{"compound": "TaCo2Al", "space_group": "Fm-3m", "system": "As substituting for Co, 1 in 16", "method": "r²SCAN", "density of states within about 0.4 eV of the Fermi level [states/eV per atom]": 0.238, "spin polarisation near the Fermi level [%]": 52.33, "net spin moment of the cell [μB]": 17.28, "largest spin moment on one atom [μB]": 1.310}
{"compound": "Bi₂Sb₃TeY₆", "space_group": "No. 2", "system": "W_{Sb} defect (site 1 of 2), on 1 of 9 sublattice sites", "method": "r2SCAN+SOC", "density of states within about 0.4 eV of the Fermi level [states/eV per atom]": 0.289}
{"compound": "HfMgZr₆", "space_group": "No. 123", "system": "Mn_{Zr} defect (next to 4 Hf and 8 Zr), on 1 of 24 sublattice sites", "method": "r²SCAN", "density of states within about 0.4 eV of the Fermi level [states/eV per atom]": 1.133, "spin polarisation near the Fermi level [%]": 0.64, "largest spin moment on one atom [μB]": 4.144}
{"compound": "hexagonal GeMn₃", "system": "Ag_{Ge} defect, on 1 of 6 sublattice sites", "method": "HSE06", "density of states within about 0.4 eV of the Fermi level [states/eV per atom]": 0.454, "spin polarisation near the Fermi level [%]": -45.93, "net spin moment of the cell [μB]": 72.62, "largest spin moment on one atom [μB]": 4.155}
{"compound": "HfCu4Zn", "space_group": "F-43m", "method": "vdW-DF3-opt2", "density of states within about 0.4 eV of the Fermi level [states/eV per atom]": 0.297}
{"compound": "Al₄Ge₂LaNi", "space_group": "No. 166", "system": "neutral V_{La} defect, 32-atom host supercell", "method": "HSE06", "density of states within about 0.4 eV of the Fermi level [states/eV per atom]": 0.273}
{"compound": "Sr2Ag5Zn5", "space_group": "Pmmm", "system": "Zr substituting for Sr (next to 10 Ag and 8 Zn), 1 in 4", "method": "PBEsol", "density of states within about 0.4 eV of the Fermi level [states/eV per atom]": 0.478}
{"compound": "TiPt8", "space_group": "I4/mmm", "system": "Au substituting for Ti, 20% Au", "method": "PBEsol", "density of states within about 0.4 eV of the Fermi level [states/eV per atom]": 0.953}